Calculated properties

- Y₂Sc₃In₃N₈ [#35], P replacing N (P_N) (next to 1 In, 3 Sc and 2 Y), 1 of 16 replaced: HSE calculated maximum gap around the Fermi energy 1.987 eV, calculated E_LUMO − E_HOMO 1.987 eV